DFT results

With GGA-PBEsol, we obtain for Cu2RhZn3 (P4/mmm, #123) an enthalpy of formation of -0.21 eV/atom.